Relaxed structures from a DFT study of a Si vacancy near the interface of Si3N4 on Si(001)

They can include metastable forms and reference structures, such as a clean host or a free molecule. Learned potentials proposed many of the starting structures, and made any amorphous part.

A periodic cell (H18N72Si162, charge -4), relaxed in r2SCAN:
252
Lattice="11.5491 0 0 0 11.5491 0 0.5542 0.4135 28.1478" pbc="T T T"
N 6.837 3.547 0.026
N 11.382 5.033 0.064
Si 6.559 8.953 0.069
N 6.535 10.642 0.115
H 0.154 5.953 0.344
N 4.025 3.941 0.455
N 4.142 0.212 0.556
Si 9.694 0.46 0.819
Si 9.912 4.563 0.988
Si 9.712 8.47 0.983
Si 2.462 3.479 1.159
Si 5.623 3.811 1.235
Si 2.529 11.527 1.245
Si 2.807 7.739 1.366
Si 5.623 11.418 1.426
Si 5.197 7.832 1.568
Si 9.951 2.38 2.238
Si 2.121 5.679 2.386
Si 9.761 6.397 2.389
Si 9.621 10.213 2.496
Si 5.962 1.926 2.598
Si 5.871 5.808 2.551
Si 2.14 9.654 2.6
Si 2.244 1.815 2.708
Si 5.696 9.68 2.951
Si 8.011 2.168 3.743
Si 0.166 6.047 3.739
Si 0.179 2.144 3.812
Si 7.867 6.048 3.803
Si 0.079 9.881 3.805
Si 3.945 5.788 3.94
Si 7.812 9.847 3.971
Si 4.11 1.94 4.077
Si 3.815 9.728 4.258
Si 0.14 0.224 5.241
Si 0.165 4.099 5.155
Si 7.917 4.075 5.162
Si 0.153 7.919 5.197
Si 7.879 0.271 5.256
Si 7.841 7.889 5.288
Si 4.017 3.928 5.358
Si 3.905 7.705 5.41
Si 3.976 0.128 5.53
Si 2.03 4.009 6.637
Si 6.002 4.028 6.613
Si 9.815 4.042 6.575
Si 9.798 7.854 6.618
Si 1.981 0.189 6.746
Si 5.992 0.193 6.721
Si 9.785 0.184 6.654
Si 1.964 7.83 6.722
Si 5.914 7.84 6.659
Si 5.971 2.143 8.04
Si 9.787 2.143 7.992
Si 5.957 5.923 8.015
Si 9.796 5.934 7.997
Si 5.96 9.767 8.022
Si 9.786 9.775 8.007
Si 1.997 2.133 8.069
Si 1.995 5.891 8.057
Si 2.005 9.777 8.068
Si 3.988 2.137 9.341
Si 3.986 5.936 9.329
Si 3.991 9.769 9.347
Si 7.895 2.145 9.412
Si 7.879 5.915 9.382
Si 7.873 9.759 9.404
Si 11.64 2.13 9.465
Si 11.647 5.854 9.475
Si 11.65 9.799 9.482
Si 3.978 0.173 10.647
Si 7.922 0.178 10.72
Si 3.968 4.054 10.726
Si 4.002 7.835 10.733
Si 11.561 0.223 10.848
Si 7.921 4.052 10.841
Si 7.867 7.813 10.774
Si 11.698 7.81 10.79
Si 11.572 3.977 10.956
Si 5.928 0.226 11.942
Si 2.069 0.227 12.012
Si 2.084 4.042 12.144
Si 5.897 4.056 12.061
Si 2.103 7.824 12.145
Si 5.91 7.817 12.126
Si 9.784 7.771 12.153
Si 9.657 0.333 12.342
Si 9.677 3.817 12.477
Si 6.038 2.114 13.348
Si 2.066 9.85 13.347
Si 5.989 9.863 13.288
Si 2.179 2.098 13.445
Si 9.777 9.762 13.365
Si 2.13 5.924 13.615
Si 5.895 5.892 13.568
Si 9.796 5.896 13.62
Si 8.314 2.024 14.004
Si 11.588 2.052 14.347
Si 4.053 10.018 14.57
Si 7.867 9.737 14.709
Si 11.7 9.791 14.729
Si 4.131 2.185 14.779
Si 7.819 5.809 14.945
Si 11.761 5.902 15.013
Si 4.035 5.922 15.109
Si 7.932 0.305 15.726
Si 11.682 0.264 15.924
Si 7.956 3.604 15.884
Si 11.76 3.71 16.013
Si 4.138 8.218 15.974
Si 4.049 0.282 16.117
Si 7.771 7.839 16.148
Si 11.853 7.973 16.243
Si 4.047 3.798 16.541
Si 9.713 0.679 17.209
Si 9.838 3.139 17.218
H 9.599 9.779 17.162
Si 9.745 8.285 17.291
Si 6.118 11.739 17.276
Si 5.943 8.556 17.442
Si 2.365 8.689 17.378
Si 2.004 11.797 17.356
Si 6.252 3.207 17.543
Si 1.832 3.309 17.678
N 6.195 10.179 18.09
N 2.124 10.259 18.251
N 6.341 1.552 18.406
N 1.655 1.644 18.466
N 2.798 7.456 18.556
N 9.839 3.992 18.836
N 5.681 7.463 18.788
H 6.96 10.143 18.774
N 6.7 4.332 18.879
N 1.37 4.527 18.918
H 6.45 6.814 18.925
H 11.598 7.181 18.906
Si 9.945 11.158 19.331
N 4.054 5.129 19.418
Si 4.208 6.864 19.402
N 11.148 9.887 19.436
Si 1.376 7.343 19.526
Si 8.264 4.064 19.617
Si 9.842 8.71 19.586
Si 11.359 4.248 19.716
Si 1.259 10.152 19.77
Si 0.8 1.369 20.005
Si 5.414 4.307 20.115
N 8.769 10.079 20.095
N 10.685 0.865 20.185
Si 6.44 1.688 20.153
Si 2.5 4.903 20.226
H 10.068 1.662 20.296
N 7.843 2.623 20.581
N 5.128 2.712 20.646
N 0.518 2.922 20.63
N 1.646 8.74 20.552
N 1.767 6.335 20.804
N 1.599 11.539 20.797
H 6.177 8.741 20.943
H 4.005 10.242 20.859
N 8.415 5.05 21.047
N 9.316 7.766 20.978
N 10.971 5.068 21.243
N 4.175 7.175 21.191
N 6.01 0.574 21.47
Si 2.593 7.721 21.522
N 5.807 5.092 21.621
H 6.545 5.783 21.578
Si 8.374 9.231 21.568
Si 9.612 6.149 21.654
N 6.643 9.235 21.705
N 3.11 4.372 21.784
N 4.005 10.404 21.868
Si 11.262 3.485 22.008
Si 8.313 3.591 21.952
Si 4.907 1.81 22.109
Si 4.311 5.691 22.18
Si 2.663 11.481 22.204
N 3.192 1.582 22.333
Si 5.72 10.587 22.26
N 9.796 2.78 22.356
H 11.601 8.745 22.451
Si 2.516 3.11 22.803
H 11.031 11.563 22.788
N 11.316 7.976 23.046
N 2.419 8.083 23.109
N 0.831 3.045 23.191
N 8.973 9.544 23.214
N 9.296 6.414 23.399
N 7.999 3.81 23.671
N 8.23 0.947 23.84
N 5.45 2.037 23.786
Si 9.82 8.087 23.815
N 2.109 10.847 23.792
N 10.899 11.52 23.799
Si 9.113 2.419 23.872
N 4.234 5.932 23.89
Si 1.114 7.437 23.927
N 6.062 10.826 23.977
N 1.367 5.793 24.077
H 4.452 7.933 24.197
Si 9.233 11.081 24.168
N 3.087 3.525 24.349
Si 2.678 9.255 24.305
Si 6.593 0.885 24.425
H 0.608 5.279 24.517
Si 8.395 5.321 24.458
Si 2.836 5.199 24.724
N 4.315 8.822 24.668
Si 11.991 2.752 24.816
Si 0.806 11.543 24.765
N 7.045 6.294 24.865
N 10.283 2.516 25.043
Si 4.469 2.788 25.046
Si 5.499 5.631 25.004
N 1.41 8.444 25.319
Si 5.572 9.769 25.265
N 1.297 1.493 25.513
N 10.095 8.402 25.54
N 5.238 4.13 25.775
N 8.804 10.836 25.841
N 11.944 4.09 25.882
N 9.102 4.869 25.996
N 11.892 10.723 26.139
N 6.575 1.006 26.169
Si 10.304 3.717 26.236
N 6.982 8.838 26.248
N 3.927 1.724 26.29
Si 11.663 9.045 26.26
Si 8.811 9.224 26.348
Si 6.769 7.079 26.424
N 2.815 5.335 26.463
N 5.195 6.511 26.547
N 4.743 10.579 26.487
Si 2.308 1.72 26.93
Si 5.034 0.627 26.992
H 4.071 10.018 26.994
Si 7.996 11.937 27.03
Si 1.413 4.577 27.148
Si 4.44 5.056 27.062
H 10.266 3.243 27.615
Si 8.579 5.083 27.679
N 7.798 6.589 27.657
Si 11.988 11.087 27.829
N 9.037 1.326 27.882
N 2.061 3.184 27.913
N 11.59 9.253 28.018
N 2.035 11.889 27.978
H 7.726 2.992 28.127
H 8.374 7.317 28.069
H 2.972 8.335 28.08
N 8.837 9.01 28.055

A periodic cell (H18N72Si162, charge -3, net moment 1 μB), relaxed in r2SCAN:
252
Lattice="11.5491 0 0 0 11.5491 0 0.5542 0.4135 28.1478" pbc="T T T"
N 6.847 3.54 0.034
N 11.39 5.03 0.074
Si 6.559 8.949 0.059
N 6.539 10.638 0.119
H 0.141 5.964 0.323
N 4.03 3.939 0.459
N 4.145 0.214 0.561
Si 9.699 0.456 0.816
Si 9.916 4.559 0.984
Si 9.713 8.468 0.979
Si 2.468 3.472 1.156
Si 5.628 3.807 1.233
Si 2.535 11.524 1.245
Si 2.808 7.733 1.365
Si 5.628 11.414 1.423
Si 5.204 7.832 1.568
Si 9.953 2.372 2.237
Si 2.121 5.672 2.384
Si 9.761 6.39 2.389
Si 9.622 10.204 2.498
Si 5.968 1.921 2.599
Si 5.871 5.807 2.55
Si 2.148 9.649 2.604
Si 2.25 1.812 2.712
Si 5.698 9.679 2.954
Si 8.016 2.163 3.749
Si 0.168 6.048 3.739
Si 0.183 2.143 3.813
Si 7.868 6.046 3.805
Si 0.082 9.88 3.804
Si 3.948 5.778 3.942
Si 7.814 9.845 3.977
Si 4.118 1.933 4.082
Si 3.821 9.727 4.263
Si 0.142 0.223 5.239
Si 0.164 4.098 5.154
Si 7.918 4.072 5.161
Si 0.15 7.919 5.193
Si 7.88 0.267 5.261
Si 7.842 7.885 5.287
Si 4.021 3.921 5.358
Si 3.912 7.7 5.404
Si 3.98 0.124 5.536
Si 2.031 4.011 6.631
Si 6.005 4.021 6.613
Si 9.813 4.042 6.575
Si 9.797 7.853 6.618
Si 1.983 0.194 6.745
Si 5.996 0.188 6.727
Si 9.789 0.183 6.656
Si 1.967 7.833 6.712
Si 5.92 7.833 6.66
Si 5.975 2.14 8.046
Si 9.787 2.143 7.994
Si 5.963 5.915 8.02
Si 9.796 5.932 7.999
Si 5.964 9.761 8.026
Si 9.788 9.772 8.011
Si 1.992 2.137 8.068
Si 1.994 5.895 8.052
Si 2.006 9.778 8.064
Si 3.986 2.142 9.337
Si 3.985 5.94 9.323
Si 3.993 9.772 9.343
Si 7.897 2.141 9.417
Si 7.885 5.903 9.393
Si 7.876 9.757 9.408
Si 11.639 2.132 9.466
Si 11.648 5.853 9.472
Si 11.654 9.797 9.48
Si 3.978 0.176 10.64
Si 7.928 0.177 10.726
Si 3.966 4.061 10.72
Si 4.002 7.837 10.728
Si 11.561 0.221 10.843
Si 7.869 7.808 10.773
Si 11.7 7.807 10.789
Si 7.931 4.041 10.857
Si 11.571 3.976 10.957
Si 5.926 0.228 11.938
Si 2.068 0.229 12.006
Si 2.085 4.048 12.14
Si 5.894 4.061 12.058
Si 2.106 7.826 12.145
Si 5.91 7.819 12.123
Si 9.786 7.767 12.151
Si 9.668 0.332 12.347
Si 9.694 3.805 12.505
Si 6.015 2.117 13.344
Si 2.065 9.854 13.344
Si 5.985 9.867 13.285
Si 2.176 2.102 13.436
Si 9.78 9.759 13.361
Si 2.131 5.925 13.616
Si 5.892 5.896 13.568
Si 9.796 5.897 13.624
Si 8.278 2.036 14.019
Si 11.582 2.062 14.33
Si 4.051 10.021 14.567
Si 7.867 9.74 14.701
Si 11.699 9.793 14.725
Si 4.118 2.188 14.781
Si 7.817 5.817 14.942
Si 11.761 5.908 15.012
Si 4.034 5.925 15.11
Si 7.926 0.309 15.722
Si 11.675 0.272 15.911
Si 7.947 3.614 15.887
Si 11.757 3.714 16.006
Si 4.134 8.222 15.973
Si 4.044 0.284 16.115
Si 7.769 7.844 16.146
Si 11.851 7.979 16.242
Si 4.041 3.801 16.543
H 9.6 9.783 17.148
Si 9.711 0.683 17.203
Si 9.834 3.146 17.214
Si 9.744 8.29 17.29
Si 6.112 11.744 17.277
Si 5.94 8.559 17.44
Si 2.361 8.691 17.378
Si 1.998 11.8 17.352
Si 6.246 3.21 17.547
Si 1.828 3.311 17.677
N 6.198 10.183 18.083
N 2.116 10.262 18.243
N 6.338 1.555 18.405
N 1.649 1.645 18.46
N 2.795 7.456 18.551
N 9.837 3.993 18.832
N 5.675 7.465 18.782
H 6.958 10.148 18.774
N 6.698 4.333 18.879
N 1.366 4.528 18.914
H 6.45 6.825 18.93
H 11.596 7.184 18.901
Si 9.941 11.161 19.33
N 4.051 5.129 19.415
Si 4.205 6.864 19.4
N 11.144 9.89 19.431
Si 1.373 7.343 19.524
Si 8.263 4.066 19.617
Si 9.839 8.713 19.586
Si 11.356 4.249 19.717
Si 1.256 10.154 19.767
Si 0.798 1.371 20.004
Si 5.411 4.308 20.116
N 8.765 10.082 20.094
N 10.683 0.87 20.179
Si 6.439 1.689 20.155
Si 2.498 4.903 20.225
H 10.065 1.665 20.297
N 1.644 8.742 20.548
N 7.843 2.624 20.58
N 5.127 2.713 20.646
N 0.518 2.924 20.629
N 1.765 6.335 20.801
N 1.598 11.541 20.793
H 4.005 10.238 20.861
N 8.414 5.051 21.046
N 9.315 7.769 20.977
H 6.173 8.736 20.951
N 10.97 5.068 21.242
N 4.173 7.176 21.188
N 6.01 0.574 21.471
Si 2.591 7.723 21.519
N 5.806 5.094 21.62
H 6.544 5.786 21.576
Si 8.372 9.232 21.569
Si 9.611 6.15 21.653
N 6.642 9.235 21.707
N 3.109 4.374 21.784
N 4.003 10.405 21.869
Si 11.261 3.486 22.008
Si 8.313 3.592 21.952
Si 4.906 1.811 22.11
Si 4.31 5.693 22.179
Si 2.663 11.483 22.203
N 3.191 1.583 22.333
Si 5.719 10.588 22.261
N 9.796 2.779 22.356
H 11.601 8.745 22.449
Si 2.516 3.111 22.803
H 11.032 11.563 22.791
N 11.316 7.976 23.045
N 2.419 8.083 23.107
N 0.831 3.045 23.192
N 8.972 9.545 23.215
N 9.296 6.415 23.398
N 8 3.811 23.672
N 8.23 0.947 23.844
N 5.449 2.036 23.788
Si 9.821 8.087 23.813
N 2.108 10.849 23.792
N 10.899 11.521 23.801
Si 9.113 2.419 23.873
N 4.235 5.933 23.891
Si 1.114 7.437 23.925
N 6.062 10.826 23.98
N 1.368 5.793 24.079
H 4.45 7.933 24.201
Si 9.233 11.081 24.169
Si 2.678 9.256 24.302
Si 6.593 0.885 24.426
N 3.087 3.525 24.35
H 0.607 5.278 24.513
Si 8.396 5.322 24.457
Si 2.836 5.199 24.724
N 4.313 8.822 24.673
Si 11.992 2.751 24.817
Si 0.807 11.543 24.765
N 7.046 6.295 24.87
N 10.284 2.516 25.044
Si 4.469 2.789 25.047
Si 5.5 5.632 25.005
N 1.411 8.443 25.318
Si 5.568 9.771 25.267
N 1.297 1.492 25.518
N 10.098 8.4 25.541
N 5.24 4.13 25.777
N 8.807 10.835 25.845
N 11.946 4.088 25.886
N 9.104 4.872 25.998
N 11.894 10.721 26.14
N 6.576 1.004 26.173
Si 10.305 3.717 26.235
N 3.927 1.726 26.295
N 6.983 8.837 26.262
Si 11.665 9.043 26.257
Si 8.816 9.223 26.349
Si 6.77 7.075 26.428
N 2.817 5.332 26.466
N 4.745 10.579 26.494
N 5.196 6.51 26.552
Si 2.308 1.719 26.932
Si 5.035 0.629 26.993
H 4.06 10.023 26.989
Si 7.997 11.935 27.03
Si 1.416 4.576 27.149
Si 4.443 5.054 27.062
H 10.263 3.242 27.614
Si 8.581 5.08 27.677
N 7.796 6.584 27.667
Si 11.99 11.083 27.827
N 9.034 1.322 27.892
N 2.061 3.183 27.922
N 11.593 9.252 28.02
N 2.035 11.887 27.985
H 7.738 2.985 28.136
H 8.378 7.312 28.069
H 2.975 8.326 28.08
N 8.839 9.005 28.058

A periodic cell (H18N72Si162, charge -1, net moment 1 μB), relaxed in r2SCAN:
252
Lattice="11.5491 0 0 0 11.5491 0 0.5542 0.4135 28.1478" pbc="T T T"
N 6.861 3.534 0.044
Si 6.562 8.945 0.048
N 11.404 5.026 0.088
N 6.549 10.635 0.123
H 0.121 5.983 0.287
N 4.037 3.94 0.464
N 4.154 0.218 0.57
Si 9.711 0.452 0.809
Si 9.924 4.555 0.98
Si 9.719 8.465 0.972
Si 2.479 3.465 1.152
Si 5.636 3.804 1.23
Si 2.547 11.521 1.246
Si 2.817 7.727 1.364
Si 5.641 11.413 1.419
Si 5.216 7.833 1.568
Si 9.962 2.364 2.232
Si 2.128 5.666 2.383
Si 9.767 6.382 2.389
Si 5.877 5.808 2.549
Si 9.634 10.195 2.499
Si 5.983 1.917 2.597
Si 2.17 9.643 2.612
Si 2.265 1.809 2.717
Si 5.715 9.68 2.952
Si 8.03 2.158 3.749
Si 0.177 6.05 3.735
Si 0.196 2.142 3.81
Si 7.875 6.046 3.805
Si 0.098 9.877 3.802
Si 3.96 5.773 3.945
Si 7.827 9.844 3.98
Si 4.137 1.926 4.086
Si 3.848 9.728 4.267
Si 0.173 4.098 5.146
Si 0.157 0.221 5.23
Si 7.928 4.071 5.154
Si 0.158 7.918 5.187
Si 7.894 0.266 5.26
Si 7.854 7.884 5.283
Si 4.04 3.917 5.353
Si 3.942 7.7 5.401
Si 4.001 0.122 5.541
Si 9.804 0.181 6.649
Si 2.045 4.018 6.614
Si 6.023 4.015 6.608
Si 9.823 4.045 6.565
Si 9.805 7.854 6.615
Si 2 0.202 6.736
Si 6.017 0.183 6.73
Si 5.949 7.818 6.671
Si 1.988 7.851 6.693
Si 5.995 2.138 8.044
Si 9.807 2.145 7.983
Si 2.037 5.912 8.024
Si 6.012 5.895 8.036
Si 9.815 5.93 7.996
Si 5.969 9.754 8.028
Si 9.792 9.773 8.011
Si 2.009 2.144 8.053
Si 2.005 9.79 8.062
Si 4.003 2.149 9.325
Si 4.022 5.947 9.311
Si 3.993 9.77 9.334
Si 7.922 2.127 9.411
Si 11.661 2.155 9.448
Si 7.937 5.852 9.433
Si 11.693 5.907 9.424
Si 7.881 9.728 9.406
Si 11.647 9.82 9.486
Si 3.952 0.177 10.618
Si 7.884 0.163 10.701
Si 4.049 4.067 10.702
Si 4.011 7.838 10.72
Si 11.541 0.26 10.847
Si 7.877 7.782 10.774
Si 11.711 7.828 10.786
Si 8.036 3.966 10.917
Si 11.694 4.042 10.877
Si 5.889 0.199 11.924
Si 2.048 0.24 11.996
Si 5.963 4.039 12.072
Si 2.167 4.091 12.106
Si 2.116 7.839 12.141
Si 5.915 7.801 12.119
Si 9.792 7.758 12.144
Si 9.594 0.303 12.326
Si 9.955 3.813 12.493
Si 5.931 2.076 13.335
Si 5.973 9.847 13.283
Si 2.058 9.869 13.337
Si 2.151 2.14 13.384
Si 9.758 9.745 13.375
Si 2.155 5.941 13.617
Si 5.906 5.882 13.568
Si 9.838 5.894 13.632
Si 8.107 1.864 14.162
Si 11.554 2.221 14.293
Si 4.04 10.015 14.564
Si 7.846 9.684 14.709
Si 11.686 9.821 14.709
Si 4.055 2.187 14.795
Si 7.837 5.779 14.924
Si 11.784 5.961 15.018
Si 4.048 5.923 15.114
Si 11.607 0.331 15.842
Si 7.869 11.749 15.818
Si 7.941 3.577 15.895
Si 11.74 3.784 16.027
Si 4.128 8.22 15.97
Si 4.015 0.274 16.114
Si 7.769 7.798 16.158
Si 11.842 8.021 16.244
Si 4.029 3.802 16.553
H 9.573 9.779 17.134
Si 9.692 0.676 17.22
Si 9.828 3.139 17.226
Si 1.958 0.273 17.323
Si 9.734 8.292 17.299
Si 6.055 11.706 17.329
Si 5.927 8.528 17.449
Si 2.351 8.699 17.368
Si 6.228 3.184 17.562
Si 1.821 3.314 17.685
N 6.138 10.143 18.125
N 2.06 10.281 18.202
N 6.313 1.536 18.419
N 1.617 1.65 18.441
N 2.786 7.459 18.533
N 9.82 3.99 18.829
N 5.669 7.411 18.761
H 6.882 10.114 18.834
N 6.683 4.317 18.874
N 1.347 4.53 18.906
H 6.413 6.725 18.855
H 11.594 7.194 18.883
N 4.031 5.114 19.406
Si 4.189 6.85 19.393
N 11.13 9.887 19.438
Si 9.932 11.157 19.353
Si 1.367 7.349 19.515
Si 8.247 4.061 19.626
Si 9.823 8.714 19.597
Si 11.341 4.25 19.72
Si 1.243 10.162 19.759
Si 0.786 1.374 20.009
Si 5.392 4.3 20.121
N 8.749 10.083 20.098
N 10.672 0.874 20.183
Si 6.43 1.683 20.175
Si 2.481 4.901 20.229
H 10.051 1.663 20.33
N 1.656 8.751 20.525
N 7.836 2.619 20.583
N 0.514 2.928 20.628
N 5.117 2.706 20.654
N 1.754 6.341 20.791
N 1.597 11.546 20.781
H 4.004 10.238 20.863
N 8.405 5.047 21.047
N 9.3 7.767 20.976
H 6.149 8.701 20.99
N 10.96 5.068 21.239
N 4.164 7.174 21.175
N 6.004 0.569 21.482
Si 2.587 7.73 21.511
N 5.795 5.096 21.613
H 6.532 5.789 21.562
Si 8.358 9.228 21.579
Si 9.601 6.15 21.655
N 6.63 9.228 21.719
N 3.097 4.378 21.785
N 3.996 10.403 21.871
Si 11.257 3.487 22.013
Si 8.307 3.59 21.958
Si 4.899 1.806 22.121
Si 4.302 5.696 22.18
Si 2.657 11.483 22.203
N 3.183 1.582 22.336
Si 5.71 10.582 22.271
N 9.792 2.777 22.356
H 11.597 8.764 22.469
Si 2.512 3.112 22.807
H 11.031 11.562 22.795
N 11.312 7.975 23.038
N 2.415 8.085 23.099
N 0.827 3.044 23.194
N 8.969 9.543 23.218
N 9.294 6.414 23.398
N 7.998 3.811 23.677
N 8.229 0.946 23.848
N 5.446 2.034 23.795
Si 9.82 8.085 23.814
N 2.103 10.848 23.789
N 10.897 11.521 23.805
Si 9.112 2.417 23.876
N 4.234 5.935 23.891
Si 1.112 7.434 23.919
N 6.058 10.825 23.988
N 1.367 5.791 24.078
H 4.446 7.931 24.212
Si 9.232 11.08 24.171
Si 2.674 9.255 24.298
Si 6.592 0.884 24.43
N 3.086 3.526 24.353
H 0.605 5.278 24.511
Si 8.395 5.323 24.459
Si 2.835 5.2 24.726
N 4.307 8.823 24.677
Si 11.993 2.749 24.821
Si 0.806 11.543 24.765
N 7.048 6.298 24.875
N 10.284 2.517 25.047
Si 5.5 5.635 25.005
Si 4.468 2.791 25.051
N 1.41 8.439 25.313
Si 5.561 9.772 25.273
N 1.296 1.491 25.526
N 10.1 8.397 25.543
N 5.242 4.132 25.78
N 8.812 10.835 25.85
N 11.949 4.086 25.892
N 9.107 4.876 26
N 11.899 10.717 26.142
N 6.579 1.004 26.179
Si 10.307 3.719 26.235
N 3.928 1.73 26.305
N 6.985 8.837 26.278
Si 11.668 9.038 26.253
Si 6.772 7.072 26.434
Si 8.822 9.222 26.35
N 2.819 5.33 26.47
N 4.749 10.579 26.508
N 5.196 6.513 26.557
Si 2.309 1.717 26.937
Si 5.038 0.632 26.995
H 4.044 10.032 26.985
Si 8.001 11.934 27.03
Si 4.446 5.056 27.062
Si 1.42 4.575 27.151
H 10.258 3.244 27.615
Si 8.585 5.079 27.676
N 7.792 6.579 27.681
Si 11.999 11.076 27.823
N 9.035 1.318 27.904
N 2.061 3.183 27.936
N 11.601 9.247 28.021
N 2.039 11.884 27.997
H 7.752 2.979 28.143
H 8.383 7.308 28.07
H 2.984 8.32 28.082
N 8.845 8.999 28.062
